Computed values

We ran transition-state theory on HSE06-D3(BJ)//r2SCAN+rVV10 on the reaction O-H* + MoOF4 → O-MoOF3* + HF on Cu native-oxide surrogate, Cu₂O(100) with 5.6 bridging OH per square nanometer (supercell area 1.43 nm², p_gas = 10 Pa) (remark: r2SCAN+rVV10 missed its lab check on sticking probabilities; a lower path may exist; an electron probably moves on adsorption; its electronic state is in doubt) and found that its Arrhenius activation energy of the surface reaction starting from the adsorbed state at 250 °C is 0.60 eV and its log10 of the forward rate constant from the adsorbed state (s⁻¹) at 250 °C is 7.3.

We ran transition-state theory on optB88-vdW//r2SCAN+rVV10 on the reaction Ru(CO)3(tmm·H)* + H2 → Ru(CO)2(tmm·H)(H2)* + CO on amorphous SiO2 with 4.1 OH per nm², carrying the product of O-H* + Ru(tmm)(CO)3 → O-Ru(CO)3(tmm·H)* (1.45 nm² cell, gas at 10 Pa) (remark: not checked against measurements; a lower path may exist; one patch of a glass that a learned potential made; the ligand could probably leave far faster unaided; the slab has a lower form; with estimated vibrations) and found that its lg(r_net / s⁻¹) per site, competing pathways excluded, T = 150 °C is -14.2, its lg(r_net / s⁻¹) per site, competing pathways excluded, T = 250 °C is -10.8, its lg(r_net / s⁻¹) per site, competing pathways excluded, T = 350 °C is -8.5 and its lg(r_net / s⁻¹) per site, competing pathways excluded, T = 450 °C is -6.8.

We ran rev-vdW-DF2 on the elementary step Al(CH₃)₂* + IrF₆* → Al(CH₃)₂F* + IrF₅* on Al/Ir-terminated IrAl(110) (remark: this method puts whole depositions too far uphill; the surface itself rearranges) and found that its energy of reaction with all species adsorbed separately is -3.12 eV.

We ran HSE06 on r2SCAN geometries (VASP) on N_P at the ISF on the (111) plane in InP in No. 216 (net charge 0 e) (remark: not checked against measurements) and found that its E_seg at the site nearest the fault plane, negative for binding is -0.007 eV and its minimum segregation energy among sites near the fault, negative if attractive is -0.013 eV.

When InGaZnO4 (R3m) with Nb on 6.25% of the Ga sites (7.7×10²⁰ cm⁻³) (crystal with Ga and Zn in separate layers, periodic array of neutral dopants, at the undoped r2SCAN lattice, site symmetry m, no spin-orbit coupling) is calculated with LAK on r2SCAN geometries (remark: the same calculation in HSE06 missed its lab check; another form is close in energy, and other methods may prefer it), the rigid-band optical mass m*_opt along c of the undoped crystal at matched electron density is 0.400 m₀ and the rigid-band optical mass m*_opt perpendicular to c of the undoped crystal at matched electron density is 0.391 m₀.

We ran ωB97M-V//r2SCAN+rVV10 on Mo(CO)6 adsorbed on a full inhibitor layer of methanethiol (bound by MeSH + OH* → CH3S* + H2O; 4.5 per nm²) on a-Al₂O₃ with an OH site density of 7.2 sites/nm² (surface cell area 1.11 nm²) (remark: not checked against measurements; includes a rearrangement of the surface; one patch of a glass that a learned potential made; the slab has a lower form) and found that its ΔE_ads for the molecularly adsorbed state (negative = stable) is -0.76 eV.

We ran HSE06 on r2SCAN+rVV10 geometries on HfO₂ (polar orthorhombic, No. 29) doped with In and Ta on 6.25% and 6.25% of the cation sites respectively (σ = 0, Hf₂₈In₂Ta₂O₆₄ SQS (one configuration), homogeneous P reversal through P4_2/nmc) and found that its theoretical VBM–CBM gap (at the transition state) is 5.4 eV.

When an O atom (of a hydroxyl; neighbours Ga at 2.05 Å (which has 5 O), Ga at 2.09 Å (6 O), In at 2.38 Å (5 O); H at 0.969 Å; 0.97 Å from the defect) at interstitial H (charge -1; as a hydroxyl; nearest metals Ga at 2.3 Å, Ga at 2.4 Å, Ga at 2.5 Å, In at 2.5 Å and In at 2.8 Å) in a-In–Ga–Zn–O with cation ratio In:Ga:Zn = 2:3:1 is calculated with r2SCAN meta-GGA (remark: not checked against measurements; a learned potential made the glass; it may ionize in a larger cell; metals trap two of the electrons, and in HSE06 such forms are almost never as stable as charge +1; without the cell's charged background, about 0.2 eV higher per unit of positive charge; with the core hole its sign may differ), the O 1s binding energy shift in the initial-state approximation, relative to the O mean in the pristine film is 0.08 eV and the ΔEB(O 1s, initial state) with respect to the same site in the defect-free cell is 0.41 eV.

We ran r2SCAN meta-GGA on an O atom (bonded to 2 In and 1 Ga; 3.87 Å from the defect) at interstitial H (charge -1; as a hydroxyl; nearest metals In at 2.3 Å, Zn at 2.4 Å, In at 2.5 Å, Zn at 2.5 Å and In at 2.7 Å) in a-In–Ga–Zn–O with cation ratio In:Ga:Zn = 4:1:1 (remark: such values missed their lab check; a learned potential made the glass; it may ionize in a larger cell; metals trap two of the electrons, and in HSE06 such forms are almost never as stable as charge +1) and found that its ¹⁷O quadrupole coupling C_Q (eQV_zz/h) is 6.04 MHz and its quadrupolar asymmetry parameter ηQ is 0.37.

We ran r2SCAN meta-GGA on NTi in No. 225 (shear plane (110), shear direction [001], remaining stresses zero) (remark: past the first instability in r2SCAN) and found that its min. phonon freq. (31.5% shear strain, small-supercell q-points, excl. Γ acoustic modes, imaginary if < 0) is -2.65 THz and its min. phonon freq. (35% shear strain, small-supercell q-points, excl. Γ acoustic modes, imaginary if < 0) is -4.33 THz.

We ran RPBE on r2SCAN geometries on Ag migration by the vacancy mechanism in TiSi2 in Fddd (on Ti's site, paired with a vacancy of Ti, axes a < b < c, rich limits set by the pure elements or spontaneous vacancies, ignoring other compounds) (remark: the same calculation in r2SCAN missed its lab check; an upper bound; diffusion in real samples may be far faster) and found that its Ti-rich activation energy for diffusion via equilibrium vacancies is 7.31 eV and its Si-rich activation energy for diffusion via equilibrium vacancies is 5.77 eV.

We ran r2SCAN meta-GGA on a freestanding 1.84-nm-thick (111)-oriented thin film of CoSi₂ in No. 225 (slab of 18 atomic layers cleaved to leave Si 0.77 Å above the underlying Co plane on each face) and found that its density of states at the Fermi level is 0.480 states/(eV atom).

When the reaction Al-O + HF → Al-F + H-O of one molecule with one Al-O bond in a-Al₂SiO₅ (at one 1.72 Å bond picked for a low transition state, with the attacked Al bonded to 4 O, and the leaving O to 1 Si and 1 Al at an angle of 121° to the bond, in the product) is calculated with r2SCAN+rVV10 (remark: a learned potential made the glass; other bonds change too; the attacked bond doesn't fully break), the net Bader charge of the aluminum atom under attack is 2.52 e, the Bader charge q(O) of the leaving atom is -1.55 e, the Bader charge on the F atom of the molecule is -0.90 e and the Bader charge on the transferred H atom is 0.69 e.

We ran HSE06 on r2SCAN+rVV10 geometries on antipolar orthorhombic Pbca ZrO₂ with cation fractions of 6.25% yttrium and 6.25% tantalum (in-plane lattice fixed to the polar phase's (001) plane at -2% biaxial strain, most stable orientation of this phase, one Zr₂₈Y₂Ta₂O₆₄ special quasirandom structure) (remark: not checked against measurements) and found that its theoretical VBM–CBM gap (counting any defect levels) is 5.2 eV.

When the reaction Ru(tmm)(CO)3 → C7H5O3Ru* + H* (by C-H scission; Ru(tmm)(CO)3 = tricarbonyl(trimethylenemethane)ruthenium) on clean (0001) surface of cobalt (supercell area 0.84 nm², p_gas = 10 Pa) is calculated with transition-state theory on rev-vdW-DF2//r2SCAN+rVV10 (remark: this method missed its lab check on sticking probabilities; with estimated vibrations), the log kb (base 10, backward reaction, s⁻¹) at 250 °C is 10.3 and the log10 of the reactive uptake coefficient at 250 °C is 0.0.

When the band of the rock of SiH3 bonded to Ge (2 modes per cell) at the reacting site after the step Si2H6(g) → SiH3* + SiH3* (at the two atoms of one dimer (bare Si and bare Ge)) on otherwise H-covered Si(001)-2×1 (2.4 nm² cell) is calculated with rev-vdW-DF2 (remark: not checked against measurements; the product may have lower forms), the IR intensity per cell with the field normal to the surface is 0.0 km/mol.